| Compound | Symmetry | Functional | Remark | Magnetization M [μB per atom] |
|---|---|---|---|---|
| NaV3S6 | No. 2 | r2SCAN | - | 0.00 |
| BaLaV2O6 | No. 131 | r2SCAN+U | - | 0.00 |
| CoCu2GeAs3 | No. 44 | r2SCAN+rVV10 | - | 0.00 |
| LaCo2C2 | No. 127 | r2SCAN | - | 0.00 |
| MgFeGa | No. 57 | r2SCAN | - | 0.00 |
| Sr5PtC2S2 | No. 12 | r2SCAN | - | 0.00 |
| NaCr2Tc4O5F13 | C2 | r2SCAN+U | - | 0.00 |
| La3TiO6 | No. 1 | r2SCAN+U | - | 0.00 |
| La2Co4Cu5Ag | No. 47 | r2SCAN | - | 0.00 |
| Sc3ZrN | P-3m1 | r2SCAN | the magnetic order is undecided | 0.27 |
| Pt3C | No. 2 | r2SCAN | - | 0.12 |
| Cu3Mg2AlO8 | No. 212 | r2SCAN+U | - | 0.00 |
| W9O3N13 | No. 8 | HSE06 | - | 0.04 |
| CaV2S3 | No. 167 | r2SCAN | - | 0.00 |
| Ba2SrAl2N4 | No. 69 | r2SCAN | - | 0.00 |
| Ir2AsO5 | C2/m | r2SCAN+rVV10 | the magnetic order is undecided | 0.12 |
| ScAl3O6 | No. 14 | r2SCAN | - | 0.00 |
| BeAl2GeN4 | No. 7 | r2SCAN | - | 0.00 |
| Sr2MgAlN3 | No. 15 | r2SCAN | - | 0.00 |
| AgMg3Fe2O4(BO3)2 | Pbam | r2SCAN+U | - | 0.00 |
| MoGa4 | Cmmm | r2SCAN | the magnetic order is undecided | 0.00 |
| B5AsN4 | No. 164 | r2SCAN+rVV10 | - | 0.00 |
| TaMoO | No. 5 | r2SCAN | the magnetic order is undecided | 0.02 |
| MnSi2 | C2/m | r2SCAN | - | 0.00 |